| compound | space group | case | functional | remark | result |
|---|---|---|---|---|---|
| TiMoAl2 | Imm2, orthorhombic | - | r²SCAN+D3(BJ)-ATM | - | density of states within about 0.2 eV of the Fermi level 0.652 states/eV per atom; mean Fermi velocity 2.800 10⁵ m/s |
| V2NP | P63/mmc | - | PBEsol | - | density of states within about 0.2 eV of the Fermi level 0.634 states/eV per atom; shear modulus (Hill average) 128.0 GPa; Young's modulus (Hill average) 327.3 GPa; elastic constant C11 376.8 GPa; elastic constant C12 142.2 GPa; elastic constant C13 197.1 GPa |
| ZrFe4Pd | F-43m, cubic | - | MS1 | - | density of states within about 0.2 eV of the Fermi level 0.713 states/eV per atom; spin polarisation near the Fermi level -43.80 %; largest spin moment on one atom 2.452 μB |
| Pd4AuIn | C2/m, monoclinic | 6 GPa | PBEsol | - | density of states within about 0.2 eV of the Fermi level 0.465 states/eV per atom |
| CoNiB2 | Amm2, orthorhombic | - | PBEsol+SOC | - | density of states within about 0.2 eV of the Fermi level 0.516 states/eV per atom |
| PtTe | P6_3/mmc, hexagonal | - | r²SCAN-L | - | density of states within about 0.2 eV of the Fermi level 0.587 states/eV per atom; mean Fermi velocity 5.899 10⁵ m/s |
| Pd2Au | Immm, orthorhombic | - | HSE06 | - | density of states within about 0.2 eV of the Fermi level 0.906 states/eV per atom; mean Fermi velocity 3.714 10⁵ m/s |
| NbTiCN | P2/m | - | r2SCAN | - | density of states within about 0.2 eV of the Fermi level 0.334 states/eV per atom |
| Sb3Ga2PAs4 | Imm2, orthorhombic | - | PBEsol | - | density of states within about 0.2 eV of the Fermi level 0.328 states/eV per atom |
| PtNiAl2 | Cm, monoclinic | - | optB88-vdW | - | density of states within about 0.2 eV of the Fermi level 0.242 states/eV per atom; mean Fermi velocity 6.538 10⁵ m/s |
| MoP (molybdenum phosphide) | P-6m2, hexagonal | +1.5% (0001) biaxial strain, out-of-plane dimension fixed | PBEsol | - | density of states within about 0.2 eV of the Fermi level 0.423 states/eV per atom; mean Fermi velocity 5.840 10⁵ m/s; Drude plasma energy (mean over directions) 5.359 eV; Drude plasma energy (in the basal plane) 5.100 eV; Drude plasma energy (along c) 5.843 eV; resistivity times mean free path, ρλ (mean over directions) 11.22 10⁻¹⁶ Ω m² |
| In2Sb2S3Te3 | R-3m, rhombohedral | using the Bi2Sb2S3Te3 cell parameters | r²SCAN+D3(BJ) | doubtful | density of states within about 0.2 eV of the Fermi level 0.277 states/eV per atom |
| Y2ZrAl6 | P6/mmm, hexagonal | - | revTPSS | - | density of states within about 0.2 eV of the Fermi level 0.324 states/eV per atom |
| ScZrZn | P4/nmm | - | HSE06 | - | density of states within about 0.2 eV of the Fermi level 0.636 states/eV per atom; shear modulus (Hill average) 48.50 GPa; Young's modulus (Hill average) 121.8 GPa; elastic constant C11 140.9 GPa; elastic constant C12 37.87 GPa; elastic constant C13 69.92 GPa |
| FeRhNi4 | Amm2, orthorhombic | - | HISS | - | density of states within about 0.2 eV of the Fermi level 0.300 states/eV per atom; spin polarisation near the Fermi level -17.73 %; largest spin moment on one atom 3.535 μB |
| Cu2NiO2 | R-3m | - | r2SCAN | - | density of states within about 0.2 eV of the Fermi level 0.391 states/eV per atom; spin polarisation near the Fermi level 64.38 %; largest spin moment on one atom 1.494 μB |
| Ba2Zn3 | R-3m, rhombohedral | using the Ba2Au3 cell parameters | HSE06 | - | density of states within about 0.2 eV of the Fermi level 0.944 states/eV per atom |
| Nb3RuCN3 | Pm, monoclinic | - | AM05 | - | density of states within about 0.2 eV of the Fermi level 0.406 states/eV per atom |
| Pt3TeS3Se2 | P3m1, trigonal | - | HSEsol | - | density of states within about 0.2 eV of the Fermi level 0.049 states/eV per atom |
| WRu3 | Pm-3m, cubic | - | PBEsol | - | density of states within about 0.2 eV of the Fermi level 0.867 states/eV per atom; mean Fermi velocity 5.044 10⁵ m/s; Drude plasma energy (mean over directions) 7.641 eV; resistivity times mean free path, ρλ (mean over directions) 5.500 10⁻¹⁶ Ω m² |
| WPdPt | Cmcm, orthorhombic | - | PBEsol | - | density of states within about 0.2 eV of the Fermi level 0.615 states/eV per atom; shear modulus (Hill average) 123.3 GPa; Young's modulus (Hill average) 325.3 GPa; Poisson's ratio (Hill average) 0.318; longitudinal speed of sound in a polycrystal 5.045 km/s; transverse speed of sound in a polycrystal 2.604 km/s |
| Ag2Al3 | I4/mmm, tetragonal | - | r2SCAN | - | density of states within about 0.2 eV of the Fermi level 0.228 states/eV per atom; Drude plasma energy (mean over directions) 8.323 eV; Drude plasma energy (in the basal plane) 9.745 eV; Drude plasma energy (along c) 4.232 eV; resistivity times mean free path, ρλ (mean over directions) 10.15 10⁻¹⁶ Ω m²; resistivity times mean free path, ρλ (in the basal plane) 7.534 10⁻¹⁶ Ω m² |
| Zr2InN | R-3m, rhombohedral | - | MS0 | - | density of states within about 0.2 eV of the Fermi level 0.421 states/eV per atom; mean Fermi velocity 3.998 10⁵ m/s |
| Hf3Ti2In | Cmmm, orthorhombic | 6 GPa | BLYP | - | density of states within about 0.2 eV of the Fermi level 1.240 states/eV per atom |